## LuAg2 in I4/mmm, #139
r2SCAN results
magnetic moment: 0.00 Bohr magnetons per atom

## LuTaRu2 in Fm-3m, #225
PBE results
magnetic moment: 0.00 Bohr magnetons per atom

## CeCoAl in C2/m
r2SCAN results
magnetic moment: 0.00 Bohr magnetons per atom

## SrCaNH in F-43m, #216
PBE results
magnetic moment: 0.00 Bohr magnetons per atom